Calculated properties

| crystal | space group | method | interband ε_2 averaged over 800–2500 nm |
|---|---|---|---|
| Ni4PdPt | Pmmm | DFT-r2SCAN | 43 |
| Pt9Zn2Sn | P4/mmm | DFT-r2SCAN | 32 |
| CaCo2C2 | #139 | DFT-r2SCAN | 15 |
| ZrTi2C3 | P-3m1 | DFT-r2SCAN | 26 |
| CaGaGe3 | #11 | DFT-r2SCAN | 9.4 |
| YFeGe | #139 | DFT-r2SCAN | 27 |
| Rh6CuIn5 | Cmmm | DFT-r2SCAN | 25 |
| Ba2PtZn6Al | #166 | DFT-r2SCAN | 41 |
| ScPd3Au2 | #65 | DFT-r2SCAN | 22 |
| Rh2Ga9 | Pc | DFT-r2SCAN | 43 |
| Ni2Pt3Zn | P4/mmm | DFT-r2SCAN | 42 |
| Hf3Zn4Al2 | #12 | DFT-r2SCAN | 24 |
| ScTiCu4Al2 | #123 | DFT-r2SCAN | 24 |
| CaPt2Au3 | #191 | DFT-r2SCAN | 31 |
| Mo5SiB2 | #140 | DFT-r2SCAN | 63 |
| La2MgNi4As3 | #115 | DFT-r2SCAN | 24 |